- TiTa₂N (space group P4/nmm): DFT (PBEsol) volume 13.8 Å³ per atom
- Ba3Lu2O6 (space group I4/mmm): DFT (LDA) volume 17.1 Å³ per atom
- Te2P2Se (space group R-3m): r²SCAN+D3(BJ) formation energy 0.14 eV per atom
- Mg₂SnGeAs₃P (space group P1): DFT (PBEsol) mean electron effective mass 0.08 electron masses
- Ta₂Cu (space group I4/mcm): EAM (force field) volume 15.8 Å³ per atom
- Zr₅Zn (space group P4/mmm): MACE-MPA-0 (machine-learned potential) formation energy -0.08 eV per atom
- Li₂BaSbP (space group I4mm): DFT (PBEsol) (remark: doubtful: the cell is unstable against strain in DFT) elastic constant C44 36.92 GPa, Poisson's ratio (Hill average) 0.174, longitudinal speed of sound in a polycrystal 4.311 km/s, transverse speed of sound in a polycrystal 2.708 km/s, elastic Debye temperature 313.5 K
- Nb₄GaSi (space group I422): BEEF-vdW density of states within about 0.2 eV of the Fermi level 0.696 states/eV per atom
- LuAlCO (space group P63mc): SCAN calculated smallest direct gap 2.630 eV
- wurtzite GaN, [112̄0] axis strained uniaxially by -1.2%: hybrid DFT (HSE06) calculated smallest direct gap 3.225 eV, energy relative to the unstrained cell 1.554 meV/atom, uniaxial stress, positive in tension -3.807 GPa [measured: unstrained GaN (2H, P63mc): band gap 3.4 eV]
- LiScSn2O6 (space group R3), on the lattice of LiAlSn2O6: hybrid DFT (HSE06) calculated smallest direct gap 5.039 eV
- LiBeN (space group P63/mmc): PET-OMat-S (machine-learned potential) formation energy -0.89 eV per atom
- Sc₄BiSb₃S₄ (space group I4mm): PET-OMat-S (machine-learned potential) shear modulus (Hill average) 35.13 GPa, Young's modulus (Hill average) 87.71 GPa, elastic constant C11 139.5 GPa, elastic constant C12 26.48 GPa, elastic constant C13 24.48 GPa, elastic constant C33 99.74 GPa
- HfMo₂N (space group P4/nmm): WC (remark: doubtful: it includes the strain energy of another functional's geometry) formation energy -1.07 eV per atom
- BeZr (space group Cmcm): DFT (r2SCAN) lattice constant a 3.353 Å, lattice constant b 10.24 Å, lattice constant c 3.777 Å, density 5.135 g/cm³, mean distance to the nearest neighbour 2.469 Å
- Si₂STeSe₂ (space group Cm): optPBE-vdW lowest optical phonon at the zone centre (negative if imaginary) 47.94 cm⁻¹
- Zr₄MoPd (space group P4/mmm): hybrid DFT (HSE06) calculated band gap 0.00 eV
- Ag3TlTiS4 (space group P-43m): vdW-DF-cx hole mass (harmonic mean over directions) 0.701 m_e
- Ta₂AgCl₁₂ (space group P1̄): r²SCAN+D3(BJ)-ATM formation energy -1.40 eV per atom
- CuIn₂ (space group P4/mmm): BEEF-vdW volume 23.2 Å³ per atom
- L12 Ni₃Fe, [110] axis strained uniaxially by -2%: DFT (r2SCAN) density 8.961 g/cm³, mean distance to the nearest neighbour 2.435 Å, shortest distance from Fe to its first shell of neighbours 2.435 Å, longest distance from Fe to its first shell of neighbours 2.486 Å, mean transverse strain 0.536 %
- Ba₂HfZrO₆ (space group Fm3̄m), ε_biax = -3% in the (001) plane: DFT (PBEsol) volume 13.8 Å³ per atom
- Sb₂Se₃ (space group P2₁/m): r²SCAN+rVV10 (remark: doubtful: it relaxed to a cell whose proportions differ from the given one's by over 8%) formation energy -0.24 eV per atom [measured: Sb2Se3 (Pnma): formation enthalpy -127.7 kJ/mol (298 K)]
- LaTaO₄ (space group Cmc2₁), ε_biax = +1.5% in the (100) plane: DFT (PBEsol) energy relative to the unstrained cell 3.926 meV/atom, mean in-plane stress, positive in tension 3.041 GPa